Calculations on a surface Si atom (bonded to 3 Si, and to Br and Ti of the adsorbate; 0.6 Å below the adsorbate-free surface's top heavy atom; one of 2 alike) beside reacted TiBr4 (split into Br3Ti (on Si) and Br (on Si)) on bare Si(100), with buckled dimers (p(2×2)) (coverage 0.85 per nm²) with r2SCAN+rVV10 (remark: other products may be lower) yield a d_min(Si–Si) of 2.32 Å, a largest bonded Si–Si distance of 2.40 Å, a length of the Si-Br bond to the adsorbed species of 2.37 Å and a length of the Si-Ti bond to the adsorbed species of 3.10 Å.